Computed values

Calculations on orthorhombic Mg2Zn5 in Ibam, No. 72 with r²SCAN yield a resistivity × MFP, worst axis of 13.0 ×10⁻¹⁶ Ω m².
With r²SCAN, we obtain for tetragonal Sc6AgGa2 in P4_2/mnm, No. 136 a Ga 4p orbital occupancy per atom of 2.9 and a Ga 4p-band center vs. EF (occupied states) of -2.03 eV.